Simulation summary

At the GGA-PBE level, SnSi5 (space group Cm) (remark: doubtful) shows a static dielectric constant κ of 14.7.

At the PET-OMat-S (machine-learned potential) level, Si2GeC (space group P-4m2) shows a K_0 of 114 GPa.

According to LDA, the (110) L10 NiZn surface (5.7 Å thick) (remark: doubtful: it includes the strain energy of another functional's geometry) has an E_surf of 2.62 J m⁻².

According to GGA-PBEsol, a substitutional Zn dopant (ZnCu) in face-centered cubic Cu (on 1 of 27 sublattice sites) (remark: doubtful) has a DOS near E_F (about ±0.4 eV) of 0.285 states/eV per atom.

According to GGA-PBE, a neutral Ga vacancy in MgGaAlO4 (space group Imma) (28-atom cell) has a mean outward displacement of first-shell atoms from the defect site of 0.168 Å and a largest host-atom relaxation distance of 0.190 Å.

At the EAM (force field) level, the Fe-Pd compound FePd (space group R3̄m) shows a cell volume per atom of 13.3 Å3/atom.

According to SevenNet-l3i5 (machine-learned potential), the (010) surface plane of Ca-Au compound Ca₃Au (space group Pnma) (4.9 Å thick) has an E_surf of 0.26 J m⁻².

According to GGA-PBEsol, neutral Hg on the Cd site (HgCd) in cadmium mercury telluride (CdHgTe₂) (space group P3m1) (36-atom cell, chemical potentials of the pure elements) has a formation energy of 0.48 eV.

According to PBE+D3(BJ), 1T-VTe₂ has a formation energy of -0.30 eV atom⁻¹.

According to GGA-PBEsol, a neutral vacancy on the Cl sublattice (VCl) (5-fold site) in rubidium chromium chloride (Rb₃Cr₂Cl₉) (space group P6₃/mmc) (28-atom supercell) has a mean outward displacement of first-shell atoms from the defect site of 0.084 Å and a largest host-atom relaxation distance of 0.297 Å.

At the GGA-PBE level, tantalum niobium ruthenium carbide (Ta₃Nb₃Ru₂C₄) (space group P3̄m1) shows a length of lattice vector a of 3.127 Å and a c-axis lattice parameter of 18.59 Å.

At the PW91 level, neutral Se on the Sn site (SeSn) in a sheet of zirconium tin selenide (ZrSnSe₄) (36-atom cell, chemical potentials of the pure elements) (remark: doubtful: it includes the strain energy of another functional's geometry) shows a formation energy of 1.61 eV.

At the GGA-PBE level, Au substituting for Cu in Cu2Al3 (space group R-3m) (12.5% Au) shows a length of lattice vector a of 2.862 Å, a c-axis lattice parameter of 31.12 Å, an average distance from the impurity site to the 12 nearest atoms of 2.766 Å and a per-atom volume change ΔV/V_0 of 2.337 %.

According to GGA-PBE, the (101̄0) surface plane of Ni-Cd-Sn compound NiCdSn₂ (space group P3̄m1) (14.6 Å thick) has an electron work function of 4.22 eV.

According to GGA-PBEsol, In5P4As (space group R3m) has a length of lattice vector a of 4.188 Å and a c-axis lattice parameter of 51.26 Å.

According to GGA-PBE, a neutral vacancy on the N sublattice (VN) (site 3 of 4) in Ge₂SiN₄ (space group Cc) (28-atom cell, chemical potentials of the pure elements) (remark: doubtful: it includes the strain energy of another functional's geometry) has a formation energy of 2.78 eV.